Compound	Symmetry	System	Method	Remark	Result
amorphous Si2N2O with 1.7 NH2, 3.4 OH and 3.4 NH per nm²	-	AsH3 adsorbed, 1.18 nm² cell	rev-vdW-DF2//r2SCAN+rVV10	not checked against measurements; one patch of a glass that a learned potential made; the slab has a lower form	molecular adsorption energy (negative if bound) -0.26 eV
gas-phase reaction AsMe2(NCO) → AsMe2 + NCO	-	-	ωB97M(2)//PBE0-D3(BJ)	not checked against measurements	bond dissociation enthalpy, ΔH_298 348.6 kJ/mol
amorphous SiO2 surface with an OH density of 4.1 nm⁻²	-	reaction O-[C3H9Si]* + Hf(OiPr)4 → O-Hf(OiPr)3* + [C3H9Si]OiPr (Hf(OiPr)4 = tetraisopropoxohafnium) at a full inhibitor layer of (dimethylamino)trimethylsilane (bound by SiMe3(NMe2) + H* → SiC3H9* + C2H7N; 2.8 per nm²), less one molecule per cell,, 1.45 nm² slab cell, gas phase at 10 Pa	transition-state theory on r2SCAN+rVV10	not checked against measurements; crowded by its periodic images; from a constrained structure, not a true saddle; one patch of a glass that a learned potential made; the slab has a lower form; the top may be a constrained point on the way into the layer; with estimated vibrations	log10 of the net rate per site in s⁻¹ at 150 °C, for this reaction in the absence of competing ones -1.7; log10 of the net rate per site in s⁻¹ at 250 °C, for this reaction in the absence of competing ones -2.4; log10 of the net rate per site in s⁻¹ at 350 °C, for this reaction in the absence of competing ones -2.8
amorphous In-Ga-Zn oxide (In:Ga:Zn = 2:1:1)	-	O atom (bonded to 2 In and 1 Ga at 1.84 to 2.15 Å), defect-free, quenched sample 6	HSE06 on r2SCAN geometries	such values missed their lab check; a learned potential made the glass	C_Q(¹⁷O) 4.29 MHz
α-aluminium oxide	R-3c	point defect Au_{i}, spin magnetic moments of 1 and 0 μB in charge states +2 and +1, respectively	HISS	the same atoms are lower as another defect; it has rearranged away from the named sites; such values missed their lab check	luminescence band width at 0 K for capture of an electron by the defect with charge +2 0.62 eV; emission linewidth at 0 K for hole capture by the +1 charge state 0.55 eV
reaction Ru(CH2CHCHCH2)(PhEt)* → Ru(CH2CHCCH2)(PhEt)* + H* on Ru(10-15)	-	PhEt: ethylbenzene	harmonic transition-state theory on r2SCAN+rVV10//rev-vdW-DF2	the same calculation in rev-vdW-DF2 missed its lab check on barriers	log10(k_1/s⁻¹), forward step, T = 200 °C 6.5; log10(k_1/s⁻¹), forward step, T = 300 °C 7.5; log10(k_1/s⁻¹), forward step, T = 400 °C 8.3; log10(k_rev/s⁻¹) at 300 °C, per site at unit coverages -6.5; log₁₀ of the surface reaction probability per collision from the gas phase at 300 °C 0.0
3C-carborundum	F-43m	point defect Mo_{Si}, net charge +2 per defect, number density 1 x 10^20/cm^3, scattering by free charge carriers excluded	r2SCAN + T-matrix and Boltzmann transport	this method missed its lab check on dopants that give free carriers; the defect's scattering is probably a little low; may not be converged in the phonon mesh	lattice thermal conductivity κ_L at 200 K 281 W m⁻¹ K⁻¹; lattice thermal conductivity κ_L at 400 K 162 W m⁻¹ K⁻¹; lattice thermal conductivity κ_L at 600 K 118 W m⁻¹ K⁻¹
SiCl2I2(a) → SiCl2I(a) + I(a) on the Si-terminated (10-12) face of NbSi2	-	-	optB88-vdW//rev-vdW-DF2	not checked against measurements	reaction energy for separately adsorbed reactants and products -1.55 eV
CHCCHCHCC dissociation into CHCCH and CHCC on the Si-terminated (011) surface of PtSi (lattice axes b < a < c)	-	-	optB88-vdW//rev-vdW-DF2	not checked against measurements	reaction energy for separately adsorbed reactants and products 0.89 eV
HF + SiH(OH)(NH2)(SiH3) reaction yielding SiF(OH)(NH2)(SiH3) + H2 in water	-	undissociated species, c = 1 mol/L, pure H2O as implicit solvent only	r2SCAN-D4/SMD//B3LYP-D4	checked against only a few measurements; the continuum hydrates HF too weakly	change in Gibbs energy on reaction at 25 °C -132.7 kJ/mol
Cu	Fm-3m	Pt on Cu's site at the coherent twin boundary on (111)	r²SCAN	this method missed its lab check	change in fault energy per 1% of sites, estimated for a dilute random solid solution 0.2 mJ/m²
H-passivated Ge(111)	-	reaction H(g) + H* → H2(g) (abstraction by a radical) at a surface Ge atom, periodic surface cell, 1.25 nm²	r2SCAN+rVV10	this method missed its lab check on barriers; no saddle was found	barrier height with respect to the start of the path 0.00 eV
the gas-phase dissociative electron attachment e⁻ + SiHF3 → SiHF2 + F⁻	-	-	r2SCAN-D4//ωB97X-D3(BJ)	not checked against measurements	thermochemical reaction threshold ΔE(0 K) 3.54 eV
the rock-salt TiN(001) / CsCl-type RuAl(110) junction	-	listed from the bottom up, matched at 4:3 surface cells, strained by up to 2.9%, each crystal's close-packed rows turned from the last one's by 11°	GGA-PBEsol	the same calculation in r2SCAN missed its lab check; an idealized interface	work of adhesion W_ad of the TiN (lower)/RuAl (upper) interface 2.26 J/m^2
gaseous In(dmp)	-	name: (3-dimethylaminopropyl)indium	B2GP-PLYP-D3(BJ)//ωB97X-D3(BJ)	not checked against measurements	first vertical ionization energy 6.46 eV; adiabatic IE 6.26 eV
1st intermediate of aq. Ge-O cleavage by HCl (GeCl3-OGeH3, cluster model for GeO2)	-	3 further explicit waters, etchant at 1 mol/L, its parts already together, associative path; at this point: adduct	B3LYP-D4/C-PCM	-	length of the Ge–O bond to the leaving group 1.795 Å
Al7BN8	Cm	point defect C_{N}, ordered alloy, Wyckoff position 2a, neighbors: 1 B + 3 Al, mean distance 1.83 Å	DD-RSH-CAM	-	nearest-neighbour C–N distance, charge state +3 1.35 Å; displacement of C from the lattice site in charge state +3 1.55 Å; nearest-neighbour C–N distance, charge state +2 1.50 Å; displacement of C from the lattice site in charge state +2 0.40 Å; nearest-neighbour C–B distance, charge state +1 1.67 Å; displacement of C from the lattice site in charge state +1 0.22 Å
reaction [Ga(H2O)6]³⁺ + H2P2O7²⁻ ⇌ [Ga(H2P2O7)(H2O)4]⁺ + 2 H2O in aqueous solution	-	ligand, in any protonation state: pyrophosphate	r2SCAN-D4/SMD//B3LYP-D4 with 12 explicit outer waters	the same calculation in ωB97M-V/SMD missed its lab check; the method's mean absolute error on like measurements is 1.9 log units	log K for binding at 25 °C 5.0
an isolated pair of neutral N and Os atoms	-	lowest electronic state found, spin-unrestricted	scalar-relativistic r2SCAN	-	⟨S²⟩ value at R = 1.1 Å 0.75; ⟨S²⟩ value at R = 1.2 Å 0.75; ⟨S²⟩ value at R = 1.3 Å 0.76; ⟨S²⟩ value at R = 1.4 Å 0.76; ⟨S²⟩ value at R = 1.5 Å 0.77
Nb5P3	Pnma	-	RPBE//rev-vdW-DF2	not checked against measurements	formation energy from the elements (from solid Nb and black phosphorus) -0.90 eV atom⁻¹
TaC (tantalum(IV) carbide)	Fm-3m	point defect Ni_{i}	PBEsol on r2SCAN geometries	not checked against measurements	dissolution energy of Ni, referenced to bulk Ni 4.62 eV
Ga in place of one Ni atom in the top plane of the Ni-terminated δ-Ni2Si(100) surface	-	axes b < a < c	r2SCAN+rVV10 on rescaled rev-vdW-DF2 geometries	the same calculation in rev-vdW-DF2 missed its lab check on pure metals	solute segregation energy (zero at the corresponding site 4.4 Å deep, negative where this site is more stable) -1.70 eV
a free-standing (110) film of 8 cation layers cut from polar orthorhombic (Pca21) ZrO2	-	polar axis c, with 5 H2O taken up on each face per 37 Å² cell	r2SCAN+rVV10	not checked against measurements	mean cation Bader charge Q_B in cation layer 1 from the surface, averaged over the upper and lower faces 2.71 e; mean cation Bader charge Q_B in cation layer 2 from the surface, averaged over the upper and lower faces 2.68 e; mean cation Bader charge Q_B in cation layer 3 from the surface, averaged over the upper and lower faces 2.68 e; mean cation Bader charge Q_B in cation layer 4 from the surface, averaged over the upper and lower faces 2.68 e
ferroelectric lithium metaniobate	-	point defect Ta_{i}	r²SCAN	the guest may have taken a host atom's site	nearest-neighbour Ta–O distance, charge state +5 1.93 Å
gas-phase dissociative ionization e⁻ + GeMe(OH) → GeMe⁺ + OH + 2 e⁻	-	-	CCSD(T)//ωB97X-D3(BJ)	not checked against measurements	thermochemical reaction threshold ΔE(0 K) 11.44 eV
the first intermediate in the aqueous cleavage of the Al-Sb bond of Al(OH)2(H2O)-SbH2 (a cluster model of AlSb) by HCl	-	3 further explicit waters, etchant at 1 mol/L, its parts already together, a path on which the metal first binds the new group; at this point: with the bond whole and a new group other than water on the metal	ωB97M-V/SMD//B3LYP-D4	-	Wiberg bond index of the Al–Sb bond to the leaving group 0.91; IAO partial charge of the central Al 1.09 e; leaving Sb atom charge (IAO) -0.03 e; Wiberg index of the Al–Cl bond just formed 0.71
I4/mmm Pt2Si(112) with a flat, clean surface	-	p(1×1) cell	PBEsol + spin-orbit coupling + Boltzmann transport	the same calculation in r2SCAN missed its lab check on pure metals	surface diffuseness 1 − p (0 = fully specular) 0.790; resistivity increase due to surface scattering times film thickness, per surface, for thick films, averaged over the direction of current flow 24.61 μΩ cm nm; dρ/d(1/t) per surface in the thick-film limit, J ∥ [11-1] 21.99 μΩ cm nm; dρ/d(1/t) per surface in the thick-film limit, J ∥ [1-10] 27.21 μΩ cm nm; complement of the specularity parameter, 1 - p, before structural relaxation (0 for specular scattering) 0.791; (ρ − ρ_bulk)·d per surface of a thick film in the fully diffuse limit 31.13 μΩ cm nm
low-density amorphous InGaZnO4 (mass density 4.75 g/cm³) containing an H_i defect	-	number of atoms: 168, sample index: 7	HSE	a learned potential made the glass; not checked against measurements; the RPA puts such levels lower in energy	+1/-1 charge-state transition level measured downward from the CBM (each charge at its preferred site, non-hydride configurations excluded at -1) -0.64 eV; E_C − ε(+1/-1) with each charge state at its lowest-energy site -0.06 eV
HfTe3	P21/m	r2SCAN structure, axes b < a < c	r2SCAN + spin-orbit coupling + Boltzmann transport with a constant mean free path	the same calculation in r2SCAN missed its lab check; without dispersion, so weakly bound layers or chains may lie too far apart; so anisotropic that a polycrystal's value can lie far from the mean; numerically unsure, as it hardly conducts in one direction	295 K ordinary Hall coeff. (low field, avg. over directions, − for electrons, + for holes) -2.35 ×10⁻¹⁰ m³/C
CoSi	P213	randomly placed Si atoms on Co sites, 12.0 per 100 lattice sites, or 24% of the Co sites, atoms at rest, averaged over directions	r2SCAN + Kubo-Greenwood on PBEsol geometries	not checked against measurements; the lattice partly rebuilt itself on relaxing; a cell changed shape, which a film might not allow; not fully relaxed	ρ_res 273 μΩ-cm; specific residual resistivity of the defects ρ_0/c 23 μΩ cm per % of sites
Na (elemental sodium)	P63/mmc	at the r2SCAN equilibrium geometry	LAK + Boltzmann transport with a constant mean free path	not checked against measurements	three-axis-averaged transverse orbital Δρ/ρ(0) at Bℓ = 100 T nm (ℓ the mean free path) 0.00 %; three-axis-averaged transverse orbital Δρ/ρ(0) at Bℓ = 1000 T nm (ℓ the mean free path) 0.002 %; three-axis-averaged longitudinal orbital magnetoresistance at Bλ = 100 T·nm 0.00 %; three-axis-averaged longitudinal orbital magnetoresistance at Bλ = 1000 T·nm 0.001 %
a-In2O3	-	O atom (neighbours In at 2.05 Å (which has 4 O), In at 2.14 Å (4 O), In at 2.24 Å (6 O), In at 2.51 Å (6 O); 1.92 Å from the defect) at an O vacancy holding one H (charge -1; as H on metal; the missing O was bonded to 3 In; nearest metals In at 1.8 Å, In at 1.9 Å, In at 2.2 Å, In at 3.5 Å and In at 3.5 Å)	HSE06 on r2SCAN geometries	such values missed their lab check; a learned potential made the glass; it may ionize in a larger cell; metals trap two of the electrons, and in HSE06 such forms are almost never as stable as charge +1	C_Q(¹⁷O) 4.01 MHz; electric field gradient asymmetry parameter 0.39